First-principles data

According to r²SCAN, an O atom (bonded to 1 In, 1 Ga and 2 Zn; 3.53 Å from the defect) at interstitial H (charge +1; as a hydroxyl; nearest metals Ga at 2.5 Å, Zn at 2.6 Å, Zn at 2.7 Å, In at 2.7 Å and Zn at 3.1 Å) in amorphous InGaZnO4 (remark: such values missed their lab check; a learned potential made the glass) has a quadrupole coupling C_Q of ¹⁷O of 3.34 MHz and a field-gradient asymmetry η of 0.25.